Computed values

Q: What does hybrid DFT (HSE06) give for K2Na3Au5H15 (potassium sodium gold hydride) (space group No. 69)?
A: The computed least direct gap is 1.52 eV.